melt-quenched amorphous ZnO–SnO<sub>2</sub>–Ga<sub>2</sub>O<sub>3</sub> (61.7 mol% ZnO, 31.9 mol% SnO<sub>2</sub>, 6.4 mol% Ga<sub>2</sub>O<sub>3</sub>) / r2SCAN+rVV10 (remark: a learned potential made the glass) / density: 5.916 g/cm³ / Young's modulus: 100 GPa / mean coordination of the cations: 4.76 / mean bond length: 2.008 Å / formation energy: -1.68 eV/atom
melt-quenched amorphous TiO<sub>2</sub>–WO<sub>3</sub> (60 mol% TiO<sub>2</sub>, 40 mol% WO<sub>3</sub>) / DFT-r2SCAN (remark: a learned potential made the glass) / static dielectric constant: 19.4
melt-quenched amorphous Ge<sub>25</sub>Si<sub>8</sub>Te<sub>14.1</sub>Se<sub>52.9</sub> (at.%) / r2SCAN+D3 (remark: a learned potential made the glass) / formation energy: -0.185 eV/atom
melt-quenched amorphous Ge<sub>37</sub>As<sub>22</sub>Te<sub>16</sub>S<sub>25</sub> (at.%) / r2SCAN with HSE06's shift (remark: a learned potential made the glass) / refractive index at 1550 nm: 3.829
melt-quenched amorphous Si<sub>0.72</sub>Ca<sub>0.17</sub>Y<sub>0.11</sub>O<sub>1.02</sub>N<sub>0.5</sub> / DFT-r2SCAN (remark: a learned potential made the glass) / static dielectric constant: 8.97
melt-quenched amorphous In<sub>2</sub>O<sub>3</sub>-Ga<sub>2</sub>O<sub>3</sub> (molar ratio 68:32) / r2SCAN+rVV10 (remark: a learned potential made the glass) / density: 6.372 g/cm³ / Young's modulus: 104 GPa / mean coordination of the cations: 5.21 / mean bond length: 2.081 Å / formation energy: -1.84 eV/atom
melt-quenched amorphous Si<sub>0.4</sub>Al<sub>0.36</sub>Ta<sub>0.24</sub>O<sub>1.03</sub>N<sub>0.61</sub> / DFT-HSE06 (remark: a learned potential made the glass) / calculated gap with tail states: 3.68 eV
melt-quenched amorphous Al<sub>2</sub>O<sub>3</sub>–Ta<sub>2</sub>O<sub>5</sub> (70 mol% Al<sub>2</sub>O<sub>3</sub>, 30 mol% Ta<sub>2</sub>O<sub>5</sub>) / r2SCAN with HSE06's shift (remark: a learned potential made the glass) / calculated Tauc gap: 4.97 eV / refractive index at 633 nm: 1.844
melt-quenched amorphous Ta<sub>2</sub>O<sub>5</sub>–Al<sub>2</sub>O<sub>3</sub>–ZrO<sub>2</sub> (36 mol% Ta<sub>2</sub>O<sub>5</sub>, 24 mol% Al<sub>2</sub>O<sub>3</sub>, 40 mol% ZrO<sub>2</sub>) / DFT-r2SCAN (remark: a learned potential made the glass) / static dielectric constant: 16.1
melt-quenched amorphous ZnO–GeO<sub>2</sub>–SnO<sub>2</sub> (41 mol% ZnO, 30 mol% GeO<sub>2</sub>, 29 mol% SnO<sub>2</sub>) / r2SCAN+rVV10 (remark: a learned potential made the glass) / density: 5.626 g/cm³ / Young's modulus: 105 GPa / mean coordination of the cations: 4.93 / mean bond length: 1.970 Å / formation energy: -1.70 eV/atom
melt-quenched amorphous SnO<sub>2</sub>–SiO<sub>2</sub>–WO<sub>3</sub>–ZnO (46 mol% SnO<sub>2</sub>, 21 mol% SiO<sub>2</sub>, 18 mol% WO<sub>3</sub>, 15 mol% ZnO) / r2SCAN+rVV10 (remark: a learned potential made the glass) / density: 5.551 g/cm³ / Young's modulus: 88.3 GPa / mean coordination of the cations: 5.09 / mean bond length: 1.939 Å / formation energy: -2.07 eV/atom
amorphous Si46N34C20 at 2.993 g/cm³ / DFT-r2SCAN (remark: a learned potential made the glass) / static dielectric constant: 10.4
melt-quenched amorphous C<sub>35</sub>H<sub>30</sub>N<sub>14</sub>Si<sub>21</sub> (2.013 g/cc) / r2SCAN+rVV10 (remark: a learned potential made the glass) / Young's modulus: 108 GPa / mean coordination: 3.44 / mean bond length: 1.724 Å / formation energy: -0.118 eV/atom / pressure: -1.6 GPa
amorphous Zr64Y20Hf16 oxynitride with 28% N / r2SCAN with HSE06's shift (remark: a learned potential made the glass) / calculated Tauc gap: 3.48 eV / refractive index at 633 nm: 2.355
melt-quenched amorphous SnO<sub>2</sub>–In<sub>2</sub>O<sub>3</sub>–SiO<sub>2</sub> (64.7 mol% SnO<sub>2</sub>, 15.6 mol% In<sub>2</sub>O<sub>3</sub>, 19.7 mol% SiO<sub>2</sub>) / r2SCAN with HSE06's shift (remark: a learned potential made the glass) / calculated Tauc gap: 2.57 eV / refractive index at 633 nm: 1.980
melt-quenched amorphous Si<sub>0.81</sub>Ba<sub>0.19</sub>O<sub>0.3</sub>N<sub>1.01</sub> / r2SCAN with HSE06's shift (remark: a learned potential made the glass) / calculated Tauc gap: 4.31 eV / refractive index at 633 nm: 1.944
melt-quenched amorphous ZrO<sub>2</sub>–TiO<sub>2</sub>–La<sub>2</sub>O<sub>3</sub> (57.1 mol% ZrO<sub>2</sub>, 37 mol% TiO<sub>2</sub>, 5.8 mol% La<sub>2</sub>O<sub>3</sub>) / r2SCAN+rVV10 (remark: a learned potential made the glass) / density: 5.092 g/cm³ / Young's modulus: 112 GPa / mean coordination of the cations: 6.31 / mean bond length: 2.125 Å / formation energy: -3.56 eV/atom
melt-quenched amorphous In<sub>2</sub>O<sub>3</sub>-Ga<sub>2</sub>O<sub>3</sub>-ZnO (molar ratio 53.8:17.1:29.1) / r2SCAN with HSE06's shift (remark: a learned potential made the glass) / refractive index at 633 nm: 2.094
melt-quenched amorphous Nb<sub>2</sub>O<sub>5</sub>–La<sub>2</sub>O<sub>3</sub>–SiO<sub>2</sub> (47.4 mol% Nb<sub>2</sub>O<sub>5</sub>, 28.1 mol% La<sub>2</sub>O<sub>3</sub>, 24.6 mol% SiO<sub>2</sub>) / DFT-r2SCAN (remark: a learned potential made the glass) / static dielectric constant: 17.9
melt-quenched amorphous Y<sub>2</sub>O<sub>3</sub>-La<sub>2</sub>O<sub>3</sub> (molar ratio 86:14) / DFT-r2SCAN (remark: a learned potential made the glass) / static dielectric constant: 19.5
melt-quenched amorphous C<sub>50</sub>H<sub>31</sub>Si<sub>19</sub> (1.668 g/cc) / r2SCAN+rVV10 (remark: a learned potential made the glass) / Young's modulus: 67.2 GPa / mean bond length: 1.749 Å / formation energy: 0.231 eV/atom / pressure: -0.91 GPa
melt-quenched amorphous MgO–SiO<sub>2</sub> (65 mol% MgO, 35 mol% SiO<sub>2</sub>) / DFT-r2SCAN (remark: a learned potential made the glass) / formation energy: -2.914 eV/atom
melt-quenched amorphous ZnO-Ga<sub>2</sub>O<sub>3</sub>-In<sub>2</sub>O<sub>3</sub> (molar ratio 56.1:23.7:20.1) / r2SCAN with HSE06's shift (remark: a learned potential made the glass) / refractive index at 633 nm: 2.005
melt-quenched amorphous Ga<sub>16</sub>Ge<sub>45</sub>Se<sub>39</sub> (at.%) / r2SCAN with HSE06's shift (remark: a learned potential made the glass) / refractive index at 1550 nm: 3.952